Computed values

Cd4HgTe5 in Imm2, no. 44, (100) facet, 4.7 Å thick film | DFT-PBE | mean distance to the nearest neighbour 2.790 Å | distance between the film's outermost nuclei 2.906 Å | shortest distance between two atoms 2.789 Å
SrLaGe4 in P6/mmm, no. 191, (11-20) facet, 8.7 Å thick film | DFT (LDA) | mean distance to the nearest neighbour 2.731 Å | distance between the film's outermost nuclei 6.535 Å | shortest distance between two atoms 2.480 Å
CdSnPBi in R3m, no. 160, (11-20) facet, 4.5 Å thick film | DFT-PBE | mean distance to the nearest neighbour 2.584 Å | distance between the film's outermost nuclei 2.869 Å | shortest distance between two atoms 2.464 Å
BaAu2PbO4 in C2/m, no. 12, (010) facet, 5.7 Å thick film | DFT-PBE | mean distance to the nearest neighbour 2.078 Å | distance between the film's outermost nuclei 3.850 Å | shortest distance between two atoms 1.938 Å
MgPb in Pmma, no. 51, (100) facet, 13.3 Å thick film | DFT-PBEsol | mean distance to the nearest neighbour 3.171 Å | distance between the film's outermost nuclei 10.62 Å | shortest distance between two atoms 3.160 Å
CdPbO2 in P4mm, no. 99, 2D form, layer count 2 | rev-vdW-DF2 | mean distance to the nearest neighbour 2.255 Å | height between the outermost atoms 5.840 Å | mean spacing of the layers 4.082 Å
bcc Fe in Im-3m, no. 229, (111) facet, 5.6 Å thick film | DFT-PBEsol | mean distance to the nearest neighbour 2.359 Å | distance between the film's outermost nuclei 4.666 Å | shortest distance between two atoms 2.333 Å
BiCuSeO in P4/nmm, no. 129, (100) facet, 7.7 Å thick film | DFT (LDA) | mean distance to the nearest neighbour 2.248 Å | distance between the film's outermost nuclei 5.904 Å | shortest distance between two atoms 2.094 Å